## hydrogen-terminated silicon (100)-(2×1) with one hydrogen atom at each end of every dimer, band of the Si-H stretch of SiH bonded to three Si (2 modes per cell) at the reacting site after the step Si-H* + Hf(NEtMe)4 → Si-Hf(NEtMe)3* + HNEtMe, supercell cross-section 1.2 nm²
rev-vdW-DF2 results
remark: the product may have lower forms
harmonic wavenumber (intensity-weighted mean): 2057 cm-1

## a-SiO2 terminated by OH at an areal density of 4.1 nm⁻², band of the Si-H stretch of SiH bonded to two Cl and O (one mode per cell) at the reacting site after the step O-H* + SiHCl3 → O-SiHCl2* + HCl, supercell cross-section 1.5 nm²
rev-vdW-DF2 results
remark: such values missed their lab check in r2SCAN+rVV10; one small patch, and a learned potential made the glass; the product may have lower forms
harmonic wavenumber: 2254 cm-1